First-principles data

## La2Ge3 [Immm]
r2SCAN meta-GGA results
unscreened plasma frequency: 2.74 eV
root-mean-square Fermi velocity: 4.73 ×10⁵ m/s
resistivity–mean free path product (ρλ): 33.7 ×10⁻¹⁶ Ω m²
lowest free-carrier plasma energy: 2.25 eV
maximum plasma frequency: 3.35 eV
ρλ product along the best axis: 23.9 ×10⁻¹⁶ Ω m²

## RbBi2Cl7 [Cmmm]
r²SCAN+rVV10 results
electron density-of-states effective mass: 0.60 m_e
effective conduction band density of states (300 K): 1.2e+19 cm^-3
energy difference between the first and second conduction bands: 0.52 eV
valence-band hole effective mass: 0.60 m_e
hole density-of-states effective mass: 0.89 m_e
effective DOS Nv (T = 300 K): 2.1e+19 cm^-3

## SrMnHfN3 [P2_1/m]
r2SCAN meta-GGA results
electron effective mass along an axis tilted 10 degrees from [101]: 0.72 m_e
electron effective mass along an axis tilted 16 degrees from [10−1]: 2.0 m_e
electron effective mass me* along the b direction: 3.1 m_e

## cubic double perovskite Sr2CrTaO6
r²SCAN+U results
B/G: 1.58
longitudinal speed of sound: 7.03 km s⁻¹
transverse sound velocity: 4.12 km s⁻¹
average speed of sound: 4.56 km s⁻¹
Debye temperature: 589 K
minimum lattice thermal conductivity: 1.6 W m⁻¹ K⁻¹

## Sr2Au8Bi [C2/m]
r2SCAN meta-GGA results
real part of the relative permittivity at 633 nm: -9.2
imaginary relative permittivity (2nk) at 633 nm: 17

## Sr2Zn2Al [Immm]
r2SCAN meta-GGA results
Zn–Al nearest-neighbor distance: 2.65 Å
Sr–Zn nearest-neighbor distance: 3.32 Å

## Sc2PdGa [P4/mmm]
r2SCAN meta-GGA results
EFG Vzz (Sc): -0.03 ×10²¹ V/m²
EFG Vzz (Pd): -2.16 ×10²¹ V/m²
EFG asymmetry (Pd): 0.00
size of the Pd NMR quadrupolar coupling CQ: 34.4 MHz
highest Pd NQR frequency: 10.3 MHz
EFG Vzz (Ga): -0.79 ×10²¹ V/m²

## Tm3Ni7B2 [P6_3/mmc]
r2SCAN meta-GGA results
PDOS(EF) of thulium 5d orbitals per eV per atom of Tm: 0.41
PDOS(EF) of nickel 3d orbitals per eV per atom of Ni: 0.40
PDOS(EF) of boron 2p orbitals per eV per atom of B: 0.29